Simulation summary

formula & symmetry & system & theory & remark & CBM effective mass [m₀] \\
\hline
CaCdPH & R$\bar{3}$m & - & PBEsol & - & 0.49 \\
KBrI$_6$ & C2/m & - & PBEsol & - & 0.21 \\
SiH$_2$Br$_2$ & C2/c & pressure: 4 GPa & HISS & doubtful & 0.46 \\
NaLuTe2 & R-3m & - & vdW-DF-cx & - & 0.43 \\